{"formula": "gaseous HfCl2(NMe2)", "case": "name: dichloro(dimethylamido)hafnium", "xc": "binary-encounter-Bethe (BEB) theory on Hartree-Fock orbitals with an ωB97M-V threshold", "remark": "not checked against measurements; Hartree-Fock's electronic state may differ from DFT's", "50 eV total electron ionisation (EI) cross-section [Å²]": 16.9, "70 eV total electron ionisation (EI) cross-section [Å²]": 17.8, "100 eV total electron ionisation (EI) cross-section [Å²]": 17.2, "200 eV total electron ionisation (EI) cross-section [Å²]": 13.5, "500 eV total electron ionisation (EI) cross-section [Å²]": 7.88, "1000 eV total electron ionisation (EI) cross-section [Å²]": 4.76}
{"formula": "gaseous AlMe2(AsH3)", "case": "name: (arsine)dimethylaluminium", "xc": "binary-encounter-Bethe (BEB) theory on Hartree-Fock orbitals with an ωB97M-V threshold", "remark": "not checked against measurements", "50 eV total electron ionisation (EI) cross-section [Å²]": 15.0, "70 eV total electron ionisation (EI) cross-section [Å²]": 15.0, "100 eV total electron ionisation (EI) cross-section [Å²]": 14.0, "200 eV total electron ionisation (EI) cross-section [Å²]": 10.4, "500 eV total electron ionisation (EI) cross-section [Å²]": 5.82, "1000 eV total electron ionisation (EI) cross-section [Å²]": 3.45}